Calculated properties

Within PBEsol, the potassium bismuth zirconium oxide KBiZr2O6 in P4mm (remark: doubtful) is found to have a hole mass (harmonic mean over directions) of 1.899 m_e.

Ga5N3O3 in Pmm2 was studied in r2SCAN (remark: doubtful), where its hole mass (harmonic mean over directions) equals 2.536 m_e.

I2Se2Sn3 in C2/m was studied in r2SCAN+rVV10, where its hole mass (harmonic mean over directions) equals 0.249 m_e.

As4SSc4Zn in R3m was studied in LDA, where its hole mass (harmonic mean over directions) equals 2.032 m_e.

CaCdHP in P63mc was studied in LDA, where its hole mass (harmonic mean over directions) equals 0.533 m_e.

Br4Cl2Rb2Sn in C2/m was studied in PBEsol (remark: doubtful), where its hole mass (harmonic mean over directions) equals 1.083 m_e.

Within PBEsol, the lutetium indium gallium nitride Lu3InGaN5 in Imm2 (remark: doubtful) is found to have a hole mass (harmonic mean over directions) of 0.398 m_e.

Within PBEsol+D3(BJ), the indium gallium aluminum arsenide InGaAlAs3 in Pmm2 is found to have a hole mass (harmonic mean over directions) of 0.090 m_e.

Within HSE06, the scandium indium oxide ScInO3 in Pna21 (remark: doubtful) is found to have a hole mass (harmonic mean over directions) of 1.959 m_e.

Within BEEF-vdW, MgSe2Te2Zn3 in Pm is found to have a hole mass (harmonic mean over directions) of 0.230 m_e.

MgCdHgTe3 in P3m1 was studied in PBEsol (remark: doubtful: the gap is so narrow that the bands may be inverted), where its hole mass (harmonic mean over directions) equals 0.087 m_e.

IrAsTe in Pmn21 was studied in r2SCAN (remark: doubtful: the gap is so narrow that the bands may be inverted), where its hole mass (harmonic mean over directions) equals 0.269 m_e.

BaCFO3Rb in P-6m2 was studied in r2SCAN+D3(BJ) (remark: doubtful), where its hole mass (harmonic mean over directions) equals 5.491 m_e.

Al3As6Ga4P in R3m was studied in r2SCAN, where its hole mass (harmonic mean over directions) equals 0.203 m_e.

Within rVV10, ordered BeCl1.5I0.5 in Cm (remark: doubtful) is found to have a hole mass (harmonic mean over directions) of 3.313 m_e.

Within PBEsol, AgLa2LiO2Se2 in P-4m2 is found to have a hole mass (harmonic mean over directions) of 0.499 m_e, a shear modulus (Hill average) of 37.88 GPa, a Young's modulus (Hill average) of 96.57 GPa, an elastic constant C11 of 145.4 GPa and an elastic constant C12 of 44.97 GPa.

the strontium lead copper oxide SrPbCu4O4 in I-4m2 was studied in TM (remark: doubtful: the cell isn't fully relaxed), where its hole mass (harmonic mean over directions) equals 0.783 m_e and its energy of mixing from SrCu2O2 and PbCu2O2 in the I41/amd structure equals -10.94 meV/atom.

Br3IO2Sr4 in Cm was studied in r2SCAN+D3(BJ) (remark: doubtful), where its hole mass (harmonic mean over directions) equals 2.211 m_e.

Al3As4BiGa2InSb in Cm was studied in r2SCAN (remark: doubtful: the gap is so narrow that the bands may be inverted), where its hole mass (harmonic mean over directions) equals 0.133 m_e.

Within optB86b-vdW, Rb2CP2 in C2/m (remark: doubtful) is found to have a hole mass (harmonic mean over directions) of 1.292 m_e.

Within TASK, ZnTl2Se4 in I-4 is found to have a hole mass (harmonic mean over directions) of 0.283 m_e.

Within LDA, BiNbO4 in Cmc21 is found to have a hole mass (harmonic mean over directions) of 1.387 m_e.

Within PBEsol, Be4S3Se3Zn2 in P3m1 is found to have a hole mass (harmonic mean over directions) of 0.453 m_e, a shear modulus (Hill average) of 44.98 GPa, a Young's modulus (Hill average) of 113.7 GPa, an elastic constant C11 of 139.4 GPa and an elastic constant C12 of 51.12 GPa.

the cesium lithium mercury telluride CsLiHgTe2 in I-4m2 was studied in mTASK (remark: doubtful), where its hole mass (harmonic mean over directions) equals 0.534 m_e.